Formula & System & Method & Remark & Result \\
\hline
unmodified nickel (111) & ordered monolayer of the phosphonic acid C12H27O3P (R-PO(OH)2 → RPO3* + H2, R = dodecyl) & r2SCAN+rVV10 on rev-vdW-DF2 geometries & not checked against measurements; a small difference, which magnifies errors & energy change per molecule added on taking the packing density from 3.21 to 3.85 per nm² (negative if energy is released) 0.2 eV; energy change per molecule added on taking the packing density from 3.85 to 4.81 per nm² (negative if energy is released) -4.2 eV \\
hydroxylated monoclinic ZrO2(-111), with 4.5 bridging OH per nm² & ordered monolayer of the silanetriol C6H8O3Si (O-H* + R-Si(OH)3 → O-Si(OH)2R* + H2O, R = phenyl) & r2SCAN+rVV10 on rev-vdW-DF2 geometries & not checked against measurements; the silanes aren't cross-linked; a small difference, which magnifies errors; at one density or more, includes a rearrangement of the surface; at one density or more, protons moved, so the layer isn't quite the equation's product & energy change per molecule added on taking the packing density from 2.25 to 4.51 per nm² (negative if energy is released) -1.0 eV \\
bare Cu(100) & ordered monolayer of the carboxylic acid C13H10O2 (R-COOH → RCOO* + ½ H2, R = biphenyl-4-yl) & BEEF-vdW on rev-vdW-DF2 geometries & not checked against measurements; a small difference, which magnifies errors & energy change per molecule added on taking the packing density from 3.94 to 4.51 per nm² (negative if energy is released) -0.9 eV; energy change per molecule added on taking the packing density from 4.51 to 5.26 per nm² (negative if energy is released) 1.6 eV \\
unmodified silver (111) & ordered monolayer of the carboxylic acid C8H8O2 (R-COOH → RCOO* + ½ H2, R = benzyl) & optB88-vdW on rev-vdW-DF2 geometries & not checked against measurements; a small difference, which magnifies errors & energy change per molecule added on taking the packing density from 3.47 to 3.97 per nm² (negative if energy is released) -0.7 eV; energy change per molecule added on taking the packing density from 3.97 to 4.63 per nm² (negative if energy is released) -0.9 eV \\
unmodified GaN (10-10) surface & ordered monolayer of the alcohol C10H5F17O (R-OH → RO* + H*, R = 1H,1H,2H,2H-perfluorodecyl, H* on a surface anion) & BEEF-vdW on rev-vdW-DF2 geometries & not checked against measurements; a small difference, which magnifies errors & energy change per molecule added on taking the packing density from 2.03 to 2.43 per nm² (negative if energy is released) -3.1 eV; energy change per molecule added on taking the packing density from 2.43 to 3.04 per nm² (negative if energy is released) -3.8 eV \\
unmodified platinum (111) & ordered monolayer of the phosphonic acid C6H7O3P (R-PO(OH)2 → RPO3H* + ½ H2, R = phenyl) & rev-vdW-DF2 & not checked against measurements; a small difference, which magnifies errors; at one density or more, includes a rearrangement of the surface & energy change per molecule added on taking the packing density from 4.28 to 5.00 per nm² (negative if energy is released) -1.3 eV \\
unmodified ruthenium (10-10) & ordered monolayer of the carboxylic acid C13H26O2 (R-COOH → RCOO* + ½ H2, R = dodecyl) & BEEF-vdW on rev-vdW-DF2 geometries & not checked against measurements; a small difference, which magnifies errors & energy change per molecule added on taking the packing density from 3.49 to 4.36 per nm² (negative if energy is released) -2.6 eV \\
bare β-Ga₂O₃(010) & ordered monolayer of the amine C6H7N (R-NH2 → RNH2*, R = phenyl) & BEEF-vdW on rev-vdW-DF2 geometries & not checked against measurements; the uncoated surface has a lower, rebuilt form; a small difference, which magnifies errors & energy change per molecule added on taking the packing density from 1.46 to 2.91 per nm² (negative if energy is released) -1.2 eV; energy change per molecule added on taking the packing density from 2.91 to 4.37 per nm² (negative if energy is released) -0.9 eV \\
bare Mo(110) & ordered monolayer of the phosphonic acid C6H2F5O3P (R-PO(OH)2 → RPO3H* + ½ H2, R = pentafluorophenyl) & optB88-vdW on rev-vdW-DF2 geometries & not checked against measurements; a small difference, which magnifies errors & energy change per molecule added on taking the packing density from 2.86 to 3.58 per nm² (negative if energy is released) -3.9 eV; energy change per molecule added on taking the packing density from 3.58 to 4.09 per nm² (negative if energy is released) -4.8 eV \\
unmodified gold (111) & ordered monolayer of the alcohol C4H10O (R-OH → RO* + ½ H2, R = butyl) & BEEF-vdW on rev-vdW-DF2 geometries & not checked against measurements; without the herringbone reconstruction; a small difference, which magnifies errors & energy change per molecule added on taking the packing density from 3.92 to 4.58 per nm² (negative if energy is released) 0.4 eV; energy change per molecule added on taking the packing density from 4.58 to 5.49 per nm² (negative if energy is released) 1.8 eV \\
bare anatase TiO2(101) & ordered monolayer of the phosphonic acid C11H26NO3P (R-PO(OH)2 → RPO3H* + H*, R = 11-aminoundecyl, H* on a surface anion) & optB88-vdW on rev-vdW-DF2 geometries & not checked against measurements; a small difference, which magnifies errors & energy change per molecule added on taking the packing density from 2.58 to 3.45 per nm² (negative if energy is released) -3.3 eV \\
bare Ta(110) & ordered monolayer of the thiol C6H5F9S (R-SH → RS* + ½ H2, R = 1H,1H,2H,2H-perfluorohexyl) & optB88-vdW on rev-vdW-DF2 geometries & not checked against measurements; a small difference, which magnifies errors & energy change per molecule added on taking the packing density from 2.61 to 3.26 per nm² (negative if energy is released) -3.8 eV; energy change per molecule added on taking the packing density from 3.26 to 3.72 per nm² (negative if energy is released) -2.3 eV \\
bare Ir(111) & ordered monolayer of the thiol C7H8S (R-SH → RS* + ½ H2, R = benzyl) & BEEF-vdW on rev-vdW-DF2 geometries & not checked against measurements; a thicker slab probably binds a little more strongly; a small difference, which magnifies errors & energy change per molecule added on taking the packing density from 3.93 to 4.49 per nm² (negative if energy is released) -0.5 eV; energy change per molecule added on taking the packing density from 4.49 to 5.24 per nm² (negative if energy is released) -0.2 eV \\
unmodified NiAl (110) surface & ordered monolayer of the phosphonic acid C4H11O3P (R-PO(OH)2 → RPO3* + H2, R = butyl) & BEEF-vdW on rev-vdW-DF2 geometries & not checked against measurements; a small difference, which magnifies errors; at one density or more, the molecules pull a cation off the surface, and may etch it & energy change per molecule added on taking the packing density from 3.46 to 4.33 per nm² (negative if energy is released) 0.9 eV \\
clean hexagonal La₂O₃(0001) & ordered monolayer of the sulfonic acid C10H5F17O3S (R-SO3H → RSO3* + H*, R = 1H,1H,2H,2H-perfluorodecyl, H* on a surface anion) & r2SCAN+rVV10 on rev-vdW-DF2 geometries & not checked against measurements; a small difference, which magnifies errors; at one density or more, includes a rearrangement of the surface & energy change per molecule added on taking the packing density from 2.49 to 2.99 per nm² (negative if energy is released) -3.7 eV; energy change per molecule added on taking the packing density from 2.99 to 3.74 per nm² (negative if energy is released) -3.9 eV \\
unmodified ZrN (100) surface & ordered monolayer of the thiol C4H10S (R-SH → RS* + ½ H2, R = butyl) & rev-vdW-DF2 & not checked against measurements; a small difference, which magnifies errors & energy change per molecule added on taking the packing density from 3.18 to 3.82 per nm² (negative if energy is released) -2.1 eV; energy change per molecule added on taking the packing density from 3.82 to 4.77 per nm² (negative if energy is released) -2.1 eV \\